First-principles data

crystal, symmetry, system, functional, remark, result
MoSiC2, "P-4m2, #115", -, DFT-LDA, -, N(E) within ~0.2 eV of E_F 0.675 states/eV per atom; avg. Fermi velocity v_F 3.911 10⁵ m/s
ZrSe3, -, "nanosheet, +2.4% in-plane biaxial strain", DFT (PBEsol), -, CBM depth below vacuum 4.9 eV
HfZr2Rh3, Immm, -1% biaxial strain in the (001) plane, SevenNet-0 (machine-learned potential), -, strain-induced change in total energy 1.541 meV per atom; mean in-plane stress σ_∥ (positive = tensile) -1.319 GPa
KTlZn2Bi2, "P-3m1, #164", -, DFT (r2SCAN), -, V/N 32 Å³/atom
MgAl2GeN4, I-42m, -, SG4, doubtful, directional harmonic mean hole mass ⟨1/m_h*⟩⁻¹ 0.700 m_0
ordered Sn0.75Ge0.25O2, "Pmmm, #47", +1% (010) biaxial strain, HSE06@PBE, -, computed minimum direct band gap 2.413 eV
Mn2MoN, "R3m, #160", "(11-20) biaxial strain, ε_∥ = +2%, ε_⊥ = 0", HISS, "doubtful: the cells may be in different spin or electronic states, so their differences needn't come from the stated change", net magnetic moment μ 1.7 μB per atom
ScSbSe3, "P2_1/m, #11", -, r²SCAN+D3(BJ), -, directional harmonic mean hole mass ⟨1/m_h*⟩⁻¹ 0.579 m_0
K4AuI2Cl, "Cmmm, #65", -, hybrid DFT (HSE06), -, V/N 41 Å³/atom
Fe3SiO, "Cmcm, #63", -, DFT (PBEsol), without LO-TO splitting, highest-frequency Γ mode without LO–TO splitting 673 cm^-1
In2Al2N3Sb, "R3m, #160", -, PET-OMat-S (machine-learned potential), -, V/N 17 Å³/atom
SrGaSiH, P3m1, +2.4% biaxial strain in the (10-10) plane, hybrid DFT (HSE06), doubtful: two programs disagree under PBEsol, mean nearest-neighbor separation 2.115 Å; minimum first-shell coordination distance d_min of Ga 1.765 Å; d_max from Ga to its first coordination shell 1.765 Å
CuNi5Zn2, "I4/mmm, #139", -, DFT (r2SCAN), -, ρ_calc 9.102 g/cm³; mean nearest-neighbor separation 2.493 Å; unit-cell edge length a 5.063 Å; lattice parameter c 6.942 Å; average nearest-neighbor distance at the 12-coordinate Zn site 2.506 Å
ordered Ba0.5Sr0.5Al2S4, "C222, #21", +2% (100) biaxial strain, SG4, -, V/N 25 Å³/atom
Mg2PbZnTe4, Pm, +0.5% uniaxial strain along [100], DFT (r2SCAN), -, V/N 34 Å³/atom
Al4BNP4, "R3m, #160", -, MACE-MPA-0 (machine-learned potential), -, "second-order elastic constant C44 37.96 GPa; Poisson's ratio (Hill) 0.318; hardness (Vickers, empirical estimate) 6.309 GPa; isotropic aggregate V_P 7.831 km/s; transverse wave speed c_T in a polycrystalline solid 4.050 km/s; θ_D from elastic constants 527.8 K"
FePdSb, P4/nmm, spins up-down-up-down, DFT (PBEsol), -, computed band gap 0.0 eV
Ta2Ag, "Fmmm, #69", -, WC, -, N(E) within ~0.2 eV of E_F 0.685 states/eV per atom; avg. Fermi velocity v_F 4.455 10⁵ m/s
Ba3AlO4F, "I4/mcm, #140", -, SevenNet-l3i5 (machine-learned potential), -, minimum optical phonon frequency ω_min at the Γ point (imaginary modes negative) 23.35 cm^-1
Mg2Cd5STe6, "Cm, #8", "under uniaxial strain of +2% in the [010] direction, other dimensions fixed", DFT (PBEsol), -, computed band gap 0.9 eV
Hf3Al5, "Pmmm, #47", lattice parameters set to Hf3Ga5 values, DFT (PBEsol), -, N(E) within ~0.2 eV of E_F 0.490 states/eV per atom
ScB2N3, "P6_3/m, #176", -, hybrid DFT (HSE06), -, conduction-band effective mass 0.42 m_0
Ba2MgAs2, Ibam, -, hybrid DFT (HSE06), -, V/N 32 Å³/atom
SrPb2Te3, P-3m1, on the lattice of SrSn2Te3, DFT (PBEsol), -, bulk modulus 50 GPa